## α-cristobalite SiO2 (101) with silanol number αOH = 4.9 nm⁻² (single silanols), N atom (in a molecule with no bond to the surface; bonded to 2 C and Si; accepting an H bond from O) of intact adsorbed trimethyl(pyrrolidino)silane, coverage 0.61 per nm²
r²SCAN ΔSCF on r²SCAN+rVV10 geometries results
remark: not checked against measurements
core-level N 1s binding-energy shift (relative to N bonded to 2 C and Si in gaseous SiMe3(NC4H8)): 0.77 eV
initial-state part of the N 1s shift (relative to N bonded to 2 C and Si in gaseous SiMe3(NC4H8)): 1.50 eV
final-state (screening) part of the N 1s shift (relative to N bonded to 2 C and Si in gaseous SiMe3(NC4H8)): -0.73 eV